First-principles data

Formula	Space group	System	Method	Remark	Mean electron mass [electron masses]
Ca$_3$PSb	Pmmn	-	GLLB-SC	-	0.46
GaBN$_2$	R3m	-	SCAN	-	0.43
Hg2Cd3Se3Te2	Cm	-	r2SCAN meta-GGA	doubtful: the gap is so narrow that the bands may be inverted	0.03
C$_{23}$H$_{12}$F$_3$NO$_6$Te$_4$	P-1	-	HSE06+D3(BJ)	doubtful	4.38
β-berlinite (aluminium phosphate)	-	-	r2SCAN meta-GGA	-	0.54
iodine trichloride	P-1	-	vdW-DF-cx	-	0.77
tetragonal calcium titanium oxide	I4/mcm	uniaxial strain ∥ [001]: -2.25%, transverse dimensions constant	HSE06 hybrid DFT	doubtful	0.75
C2Br4	P21/c	at 2 GPa	rev-vdW-DF2	-	1.19